Calculated properties

compound & symmetry & system & functional & remark & N(E) within ~0.2 eV of E$_{F}$ [states/eV per atom] \\
\hline
Mg2HfPt3 & P-3m1 & (10-10) surface, 3.9 Å film & rev-vdW-DF2 & doubtful & 0.261 \\
tetragonal Pb$_{2}$AlZr$_{5}$ & No. 140 & (101) face, 7.4 Å slab & HSE06 hybrid DFT & - & 0.598 \\
tetragonal ordered ZrIn$_{0.5}$Al$_{0.5}$ & No. 139 & (100) face, 6.5 Å slab & HSE06 hybrid DFT & - & 0.729 \\
Y3CuAl3Ge2 & P-62m & - & r2SCAN-L & - & 0.446 \\
tetragonal CuPd$_{2}$Ta & No. 139 & (100) face, 3.8 Å slab & r2SCAN+SOC & - & 1.178 \\
tetragonal Nb$_{4}$BSi & No. 124 & (101) face, 3.8 Å slab & r2SCAN meta-GGA & - & 0.718 \\
orthorhombic NbTa$_{2}$AsP$_{2}$ & No. 38 & (010) face, 10.0 Å slab & r2SCAN+D3(BJ)-ATM+SOC & - & 0.276 \\
tetragonal Au$_{5}$Pd$_{4}$ & No. 139 & (100) face, 17.0 Å slab & DFT-LDA & - & 0.679 \\